According to r2SCAN+rVV10, Cs4SnGe3Br12 [Im-3m] has an electron density of states mass of 0.78 m_e, an effective density of conduction states at 300 K of 1.7e+19 per cm³, a distance to the next conduction band of 0.00 eV, a hole mass of 0.056 m_e, a hole density of states mass of 0.049 m_e and an effective density of valence states at 300 K of 2.7e+17 per cm³.

According to DFT-r2SCAN, cubic Ba2ScVO6 [#225] has an electron density of states mass of 3.0 m_e, an effective density of conduction states at 300 K of 1.3e+20 per cm³, a distance to the next conduction band of 0.51 eV, a hole mass of 2.1 m_e, a hole density of states mass of 7.0 m_e and an effective density of valence states at 300 K of 4.7e+20 per cm³.

According to r2SCAN+U, triclinic CuMn2V3(PO4)6 [#1] has an electron density of states mass of 15 m_e, an effective density of conduction states at 300 K of 1.5e+21 per cm³, a distance to the next conduction band of its spin of 0.01 eV, a hole mass of 35 m_e, a hole density of states mass of 13 m_e and an effective density of valence states at 300 K of 1.1e+21 per cm³.

According to r2SCAN+rVV10, monoclinic RuC3O3Br2 [#12] has an electron density of states mass of 7.5 m_e, an effective density of conduction states at 300 K of 5.2e+20 per cm³, a distance to the next conduction band of 0.40 eV, a hole mass of 6.5 m_e, a hole density of states mass of 7.0 m_e and an effective density of valence states at 300 K of 4.7e+20 per cm³.

At the r2SCAN+rVV10 level, BiGaSe3 [P21/m] shows an electron density of states mass of 0.61 m_e, an effective density of conduction states at 300 K of 1.2e+19 per cm³, a distance to the next conduction band of 0.52 eV, a hole mass of 0.69 m_e, a hole density of states mass of 1.5 m_e and an effective density of valence states at 300 K of 4.7e+19 per cm³.

At the DFT-r2SCAN level, cubic BaSrHfZrO6 [#216] shows an electron density of states mass of 1.5 m_e, an effective density of conduction states at 300 K of 4.4e+19 per cm³, a distance to the next conduction band of 0.00 eV, a hole mass of 2.0 m_e, a hole density of states mass of 6.3 m_e and an effective density of valence states at 300 K of 4e+20 per cm³.

According to r2SCAN+U, Ni6O7 [P-1] has an electron density of states mass of 3.5 m_e, an effective density of conduction states at 300 K of 1.6e+20 per cm³, a distance to the next conduction band of its spin of 0.00 eV, a hole mass of 5.0 m_e, a hole density of states mass of 3.9 m_e and an effective density of valence states at 300 K of 1.9e+20 per cm³.

According to r2SCAN+rVV10, monoclinic C6H6BrNO2 [#14] has an electron density of states mass of 7.7 m_e, an effective density of conduction states at 300 K of 5.4e+20 per cm³, a distance to the next conduction band of 0.00 eV, a hole mass of 33 m_e, a hole density of states mass of 22 m_e and an effective density of valence states at 300 K of 2.5e+21 per cm³.

At the DFT-r2SCAN level, orthorhombic PbZn2(BO3)2 [#56] shows an electron density of states mass of 0.75 m_e, an effective density of conduction states at 300 K of 1.6e+19 per cm³, a distance to the next conduction band of 0.46 eV, a hole mass of 2.4 m_e, a hole density of states mass of 4.2 m_e and an effective density of valence states at 300 K of 2.2e+20 per cm³.

According to r2SCAN+rVV10, monoclinic K2Hg3Si2S8 [#5] has an electron density of states mass of 0.50 m_e, an effective density of conduction states at 300 K of 8.9e+18 per cm³, a distance to the next conduction band of 0.58 eV, a hole mass of 0.81 m_e, a hole density of states mass of 0.81 m_e and an effective density of valence states at 300 K of 1.8e+19 per cm³.

At the DFT-r2SCAN level, monoclinic Ta2O3(SeO3)2 [#14] shows an electron density of states mass of 9.8 m_e, an effective density of conduction states at 300 K of 7.6e+20 per cm³, a distance to the next conduction band of 0.00 eV, a hole mass of 11 m_e, a hole density of states mass of 16 m_e and an effective density of valence states at 300 K of 1.6e+21 per cm³.

At the r2SCAN+U+rVV10 level, orthorhombic Tl2VBr2Cl4 [#71] shows an electron density of states mass of 3.6 m_e, an effective density of conduction states at 300 K of 1.7e+20 per cm³, a distance to the next conduction band of its spin of 0.00 eV, a hole mass of 1.3 m_e, a hole density of states mass of 2.0 m_e and an effective density of valence states at 300 K of 7.1e+19 per cm³.

At the DFT-r2SCAN level, orthorhombic CaHf4N6 [#63] shows an electron density of states mass of 0.75 m_e, an effective density of conduction states at 300 K of 1.6e+19 per cm³, a distance to the next conduction band of 0.00 eV, a hole mass of 1.4 m_e, a hole density of states mass of 2.8 m_e and an effective density of valence states at 300 K of 1.2e+20 per cm³.

At the DFT-r2SCAN level, monoclinic LaAu2O4 [#15] shows an electron density of states mass of 9.1 m_e, an effective density of conduction states at 300 K of 6.9e+20 per cm³, a distance to the next conduction band of its spin of 0.14 eV, a hole mass of 8.7 m_e, a hole density of states mass of 11 m_e and an effective density of valence states at 300 K of 9.3e+20 per cm³.

According to r2SCAN+rVV10, BaCdOTe [P63mc] has an electron density of states mass of 0.22 m_e, an effective density of conduction states at 300 K of 2.6e+18 per cm³, a distance to the next conduction band of 0.48 eV, a hole mass of 0.79 m_e, a hole density of states mass of 1.6 m_e and an effective density of valence states at 300 K of 5e+19 per cm³.

At the r2SCAN+rVV10 level, triclinic C14H15N3O3 [#2] shows an electron density of states mass of 3.3 m_e, an effective density of conduction states at 300 K of 1.5e+20 per cm³, a distance to the next conduction band of 0.06 eV, a hole mass of 3.3 m_e, a hole density of states mass of 5.7 m_e and an effective density of valence states at 300 K of 3.4e+20 per cm³.